Simulation summary

With r²SCAN on r²SCAN+rVV10 geometries, we obtain for a Si atom (in C6H18ClGaSbSi2; bonded to 3 C and Sb; one of 2 alike) of the adsorbed product of the step O-GaCl2* + Sb(SiMe3)3 → O-GaCl(Sb(SiMe3)2)* + SiMe3Cl (earlier: GaCl3 monomer binds at O-H and loses Cl as HCl) on α-cristobalite SiO2(101) surface with 4.9 single silanol groups per nm² (adsorption density 0.61 nm⁻²) (remark: the product may have lower forms; less sure, as electrons probably drifted into a level that the hole pulls down) a final-state Bader charge of Si, including the core-hole charge of 1.26 e and a Bader electron gain ΔN of the adsorbate in response to core ionization (overestimates the transferred charge) of 0.09.
Calculations on Si migration by the vacancy mechanism in TiTaN2 (space group I41/amd) (an ordered alloy, on N's site, paired with a vacancy of N) with DFT-r2SCAN yield a Bader charge of Si in the lowest-energy configuration of -1.13 e, a Si magnetic moment in the lowest-energy configuration of 0 μ_B, a defect relaxation volume in the ground state of 10.8 Å3, a shortest Si-Ti distance in the lowest-energy state of 2.31 angstrom, a shortest Si-Ta distance in the lowest-energy state of 2.37 angstrom and a shortest Si-N distance in the lowest-energy state of 2.92 angstrom.
With r²SCAN on r²SCAN+rVV10 geometries, we obtain for a Si atom (in ClSi; bonded to Cl, and to 4 Ta of the surface) of reacted Si2Cl6 (split into ClSi (on Ta), 5 × Cl (on Ta) and Si (on Ta)) on bare Ta(110) (coverage 0.81 per nm²) (remark: other products may be lower) a ground-state Bader charge of Si of 0.10 e, a final-state Bader charge of Si, including the core-hole charge of -0.41 e and a Bader electron gain ΔN of the adsorbate in response to core ionization (overestimates the transferred charge) of 1.25.
Calculations on a surface Si atom (bonded to 4 Ni and Si, and to Pt of the adsorbate; 0.1 Å below the adsorbate-free surface's top heavy atom) beside reacted Pt(MeCp)Me3 (split into C2H6Pt (on Ni and Si), C6H7 (on Ni and Si) and CH3 (on Si)) on clean NiSi(010) (Pnma setting, b the shortest axis) (adsorption density 0.89 nm⁻²) with r²SCAN on r²SCAN+rVV10 geometries (remark: the thin slab distorts; the surface is metastable, as it has a lower form; other products may be lower) yield a ground-state Bader charge of Si of 0.71 e and a final-state Bader charge of Si, including the core-hole charge of -0.19 e.
With DFT-r2SCAN, we obtain for C-site Si (Si_C) in molybdenum monocarbide (space group P-6m2, No. 187) a Bader charge on Si of 0.26 e, a Si site moment, m(Si) of 0 μ_B, a relaxation volume ΔV_rel of 9.8 Å3, a nearest Si–Mo separation of 2.31 angstrom and a nearest Si–C separation of 2.82 angstrom.
With r²SCAN on r²SCAN+rVV10 geometries, we obtain for a Si atom (in C3H9Si; bonded to 3 C, and to O of the surface) of reacted SiMe3Cl (split into C3H9Si (on O) and Cl (on Ga)) on hydroxylated β-Ga2O3(010) at a terminal OH coverage of 5.8 nm⁻² and a bridging OH coverage of 5.8 nm⁻² (adsorption density 0.73 nm⁻²) (remark: other products may be lower) a ground-state Bader charge of Si of 2.88 e, a final-state Bader charge of Si, including the core-hole charge of 2.15 e and a Bader electron gain ΔN of the adsorbate in response to core ionization (overestimates the transferred charge) of 0.21.
With DFT-r2SCAN, we obtain for silicon in place of an titanium atom in amorphous Ru50Ti50 (avg. over sites) (remark: a learned potential made the glass) a Bader charge on the Si atom of -0.02 e, a V_Bader(Si) of 13.6 Å3, a m_Si of 0 μ_B and a distance between Si and the closest atom of 2.48 angstrom.
With r²SCAN on r²SCAN+rVV10 geometries, we obtain for a Si atom (bonded to 4 F, and to N of the surface) of intact adsorbed SiF4 on bare GaN(10-10) (coverage 1.01 per nm²) (remark: partly dissociated, with a bond stretched by over 18%) a ground-state Bader charge of Si of 3.22 e, a final-state Bader charge of Si, including the core-hole charge of 3.37 e and a Bader electron gain ΔN of the adsorbate in response to core ionization (overestimates the transferred charge) of 0.43.
Calculations on Si-site P paired with Si-site Ge (P_Si–Ge_Si) in 4H-silicon carbide (4H stacking, defect charge +1, Si site with 4×C at 1.89 to 1.90 Å plus Si site with 4×C at 1.88 to 1.89 Å) with DFT-r2SCAN yield a 2-atom average of the Si net atomic charge (Bader) at 3.4 Å from the defect center of 2.77 e, a 2-atom average of the Si net atomic charge (Bader) at 4.1 Å from the defect center of 2.77 e and a Bader charge of one Si atom 4.6 Å from the defect center of 2.76 e.
Calculations on a Si-on-N antisite defect paired with Si-site Mg (Si_N–Mg_Si) in β-silicon nitride (space group P63/m, No. 176) (-1 charge state, on the 3-fold coordinated N site (N–Si = 1.73 Å)) with DFT-r2SCAN yield a Bader charge of one Si atom 1.3 Å from the defect center of 1.06 e, a Bader charge of one N atom 2.0 Å from the defect center of -2.28 e, a Bader charge of one N atom 2.1 Å from the defect center of -2.29 e, a Bader charge of one N atom 2.2 Å from the defect center of -2.28 e, a Bader charge of one Si atom 2.7 Å from the defect center of 3.07 e and a Bader charge of one N atom 2.9 Å from the defect center of -2.30 e.
Calculations on a surface Si atom (bonded to 3 Si, and to Ru of the adsorbate; 2.6 Å below the adsorbate-free surface's top heavy atom) beside reacted RuO4 (split into O2Ru (on Si) and 2 × O (on Si)) on Si(100)-(2×1):F with F–Si–Si–F dimers (adsorption density 0.85 nm⁻²) with r²SCAN on r²SCAN+rVV10 geometries (remark: other products may be lower) yield a ground-state Bader charge of Si of 0.17 e and a final-state Bader charge of Si, including the core-hole charge of -1.14 e.
Calculations on a surface Si atom (bonded to Cl, Ge and Si, and to O of the adsorbate; 2.3 Å below the adsorbate-free surface's top heavy atom) beside intact adsorbed O2 on Cl/Si0.5Ge0.5(100)-(2×1) with two Cl per dimer, one on each atom (adsorption density 0.82 nm⁻²) with r²SCAN on r²SCAN+rVV10 geometries (remark: one random arrangement of the alloy; at best metastable, as a reacted form is lower; a bond of the surface opens) yield a ground-state Bader charge of Si of 1.33 e and a final-state Bader charge of Si, including the core-hole charge of 0.70 e.